DFT results

## C on Si's site near the interface of SiO2 on 4H-SiC(1-100), 0.3 Å into the amorphous SiO2 from interface 1, at a site bonded to 1 C + 3 O
HSE06 results
remark: one site in one model; includes a wider rearrangement of the stack; involves a charge that breaks a bond of the interface's own; this method missed its lab check
defect level (0/-2) above E<sub>V</sub> of 4H-SiC: 2.90 eV
0/-2 charge-transition level with respect to the 4H-SiC CBM, positive below it: 0.23 eV
0/-2 trap level above the valence band edge of amorphous SiO<sub>2</sub>: 5.06 eV
E<sub>CBM</sub>(a-SiO<sub>2</sub>) − ε(0/-2): 2.41 eV